When Ag7Mg (space group Fm-3m) is calculated with r2SCAN, the bulk modulus is 95 GPa. We ran r2SCAN on Ag4Zn (space group P2_13) and found that its bulk modulus is 102 GPa.